DFT results

Within rev-vdW-DF2, the dissociation of adsorbed CH$_3$CH$_2$CH$_2$ into adsorbed CH$_3$CHCH$_2$ and H on Pt(111) (remark: not checked against measurements) is found to have a reaction energy (each species adsorbed separately) of -0.37 eV.
The reaction Si-O + NH3 → Si-NH2 + H-O of one molecule with one Si-O bond in low-density amorphous SiO$_2$ (at one 1.63 Å bond selected for low transition-state and product energies, attacked Si coordinated by 4 O, leaving O by 2 Si, Si–O–Si angle 160°) was studied in r2SCAN+rVV10 (remark: this method missed its lab check on reaction energies; the glass is a bond-switching model), where its reaction energy (from the free gas and the empty glass, negative if favourable) equals -0.17 eV.
the Ir(CH$_2$CHCH$_2$)$_2$* + O* → Ir(CH$_2$CHCH$_2$)(CH$_2$CHCH)* + OH* step on the (100) surface of Ir was studied in RPBE//rev-vdW-DF2 (remark: this method puts whole depositions too far uphill), where its reaction energy (each species adsorbed separately) equals -0.59 eV.
Within rev-vdW-DF2, the elementary step MoBr$_3$* → MoBr$_2$* + Br* on the Si-terminated (110) surface of Mo$_3$Si at a preadsorbed Si coverage of 17.7 nm⁻² (cell cross-section 1.35 nm^2) (remark: this method puts whole depositions too far uphill; the surface itself rearranges; an adsorbed state may be short-lived; the search may have missed a lower arrangement of the layer) is found to have a reaction energy (each species adsorbed separately) of -0.32 eV.
The reaction SiH3CH3(g) → SiH2CH3* + H* (dissociative adsorption) at two neighbouring top atoms (bare Si and bare Si) on otherwise H-saturated 4H-SiC(0001) (periodic surface cell, 0.98 nm²) was studied in r2SCAN+rVV10 (remark: not checked against measurements; its electronic state is in doubt), where its reaction energy (from the separated reactants to the product) equals -2.95 eV.
The etch step *Al + *OH + HI(g) → *Al-I + H2O(g) (HI turning OH into H2O) on α-Al$_2$O$_3$(0001) covered by 5.1 terminal OH and 5.1 bridging OH groups per nm² (supercell cross-section 1.37 nm²) was studied in RPBE//r2SCAN+rVV10 (remark: not checked against measurements), where its reaction energy (from the separated reactants to the separated products) equals -0.13 eV, its reaction energy (from the separated reactants to the adsorbed products, before desorption) equals -0.22 eV and its desorption energy of the gaseous product equals 0.09 eV.
Within RPBE//r2SCAN+rVV10, the ligand transfer O* + CCl4 → O-CCl3* + Cl*, which hands Cl to a top Ni atom (originally bonded to 5 O) on clean (100) surface of NiO (1.38 nm^2 surface supercell) (remark: not checked against measurements; other bonds change too) is found to have a reaction energy (from the separated reactants to the product) of -0.96 eV.
Within RPBE//rev-vdW-DF2, H* + SiCH3* → Si* + CH4* on W(110) (remark: not checked against measurements) is found to have a reaction energy (each species adsorbed separately) of 0.78 eV.